Computed values

[r²SCAN] tantalum niobium oxide TaNbO5 (Pmc2_1, No. 26): energy of mixing from Ta2O5 and Nb2O5 in the Pbam structure = 1.397 meV/atom